Simulation summary

Crystal  Method  Remark  (2+/+) thermodynamic transition level above the valence band edge [eV]  (2+/+) thermodynamic transition level below the conduction band edge [eV]  ε(+2/+1) − E_vac [eV]
lone O adatom on free-standing phosphorene-like (puckered) monolayer GeS  HSE06  the carrier is lower when delocalised; the same atoms are lower as another defect; one charge is never the lowest in HSE06 (negative U); an unsure charge correction; such values missed their lab check  -0.06  2.52  -5.65